First-principles data

clean Ta(110) single-crystal surface, ordered monolayer of the phosphonic acid C6H2F5O3P (R-PO(OH)2 → RPO3H* + ½ H2, R = pentafluorophenyl), 4.35 × 10¹⁴ molecules/cm², 2 per cell by rev-vdW-DF2 → average number of bonds between adsorbate and surface, N_b 3 per molecule, mean molecule–substrate oxygen–tantalum bond distance 2.30 angstrom